Simulation summary

W₂Ta₅ in R3̄m by r2SCAN → length of lattice vector a 4.631 Å, c lattice constant 19.60 Å, volumetric mass density 17.41 g/cm³, mean distance to the closest neighbouring atom 2.744 Å, minimum distance between any two atoms 2.714 Å
Zr8N3O2 in C2/m, Hf substituting for Zr (next to 2 N and 2 O), 1 in 16 by r2SCAN → length of lattice vector a 10.47 Å, lattice parameter b 6.526 Å, c lattice constant 5.626 Å, doped-site bond distance d_avg, averaged over the 4 nearest neighbours 2.265 Å, relative variation of the volume per atom -0.286 %